DFT results

Formula; Symmetry; Case; Functional; Remark; Result
tetragonal Ni₆FeMn; P4/mmm; +2% uniaxial strain parallel to [001]; SevenNet-0 (machine-learned potential); -; "energy relative to the unstrained structure 1.670 meV per atom; σ_uniaxial (tensile > 0) 2.484 GPa"
hexagonal Si₃P₄; P6₃/m; -; DFT (PBE); doubtful: the gap is so narrow that the bands may be crossed or inverted; computed smallest valence-to-conduction band gap at the same k-point 0.067 eV
GaAl4As5; R3m; -; DFT (PBE); -; "lattice parameter a 4.058 Å; unit cell dimension c 49.63 Å; mass density 3.888 g/cc; average nearest-neighbor distance 2.482 Å; smallest first-neighbour distance of arsenic 2.479 Å; distance from arsenic to the furthest atom in its first coordination sphere 2.490 Å"
rhombohedral AlIn₃O₆; R3; -; DFT (PBEsol); -; formation energy per atom -1.96 eV atom⁻¹